Computed values

## atomic N adsorbed on Rh(111) precovered with 9.9 CO per nm², 1.01 nm² cell
rev-vdW-DF2 results
shortest adsorbate-to-substrate N–Rh bond distance: 1.90 Å

## β-Si₃N₄(0001) with F and NH coverages of 6.0 and 6.0 nm⁻², one impact of a neutral 50 eV Ar atom, normal incidence, aimed 0.1 Å from the highest Si atom, on a line passing 0.93 Å from an F 1.1 Å above the top and 0.10 Å from an Si 0.1 Å below the top, slab at 0 K, at the moment of greatest force on the projectile
RPBE on r2SCAN geometries results
remark: not checked against measurements; one trajectory, not a mean
potential energy with respect to the substrate at rest and the projectile at infinite separation: 19.63 eV

## gas-phase abstraction NbH3Cp2 + CH3 → NbH2Cp2 + CH4
ωB97M-V//ωB97X-D3(BJ) results
remark: this method missed its lab check on transition metals' reaction enthalpies
H(products) − H(reactants) at 298 K: -189.9 kJ mol⁻¹
ΔG of reaction at 100 °C and 1 bar: -189.7 kJ mol⁻¹
ΔG of reaction at 200 °C and 1 bar: -189.2 kJ mol⁻¹
ΔG of reaction at 300 °C and 1 bar: -188.4 kJ mol⁻¹
ΔG of reaction at 400 °C and 1 bar: -187.5 kJ mol⁻¹

## GaAlSb2 (P-4m2), Rh on Al's site, an ordered alloy
HSE06 results
remark: spin-orbit coupling matters here, and is left out; less sure for a partly filled d or f shell; a lower state may be missing
(0/+) thermodynamic transition level above the valence band edge: 0.25 eV
(0/+) thermodynamic transition level below the conduction band edge: 0.84 eV
(-/0) thermodynamic transition level above the valence band edge: 0.63 eV
(-/0) thermodynamic transition level below the conduction band edge: 0.46 eV

## isolated Zn atom on TiN(111) capped with a complete layer of O on the lattice sites of the next N layer, adsorbed without reacting with the surface
r2SCAN+rVV10 results
remark: this method missed its lab check; an idealized termination
adsorption energy relative to the isolated gas-phase atom (positive = exothermic): 0.16 eV

## GaN (0001) slab carrying 0.75 Cl per top Ga, ligand transfer Cl* + Hacac → acac* + HCl, which hands acac to a top Ga atom (originally bonded to 3 N and 2 Cl), cell area 1.05 nm²
r2SCAN+rVV10 results
remark: not checked against measurements; the polar slab has an unscreened field
adsorption energy E_ads prior to reaction, with negative values for exothermic adsorption: -0.45 eV

## Si₀.₅Ge₀.₅(100) with the buckled-dimer p(2×2) reconstruction, originally bare, with an adsorbed F density of 13.1 atoms nm⁻², removal of one surface atom as SiF4(g), cell area 1.23 nm²
r2SCAN+rVV10 results
remark: not checked against measurements; a rebuilt layer, which a real surface needn't reach; an upper bound; one random arrangement of the alloy
lowest removal energy found among the sites, with any ligands supplied by the surface: 1.84 eV

## dissociation of adsorbed MoI₄ into adsorbed MoI₃ and I on H-precovered Mo(110) (10.7 H atoms per nm²), A = 1.12 nm²
rev-vdW-DF2 results
remark: the barrier may be too high, as the path starts above the reactants' lowest state
d_TS(Mo-I), breaking bond: 3.44 Å
absolute value of the transition-state imaginary frequency, frozen slab: 45 cm-1
net Bader charge of the adsorbate at the transition state: -0.85 e
ZPE correction to E_a,fwd: 0.00 eV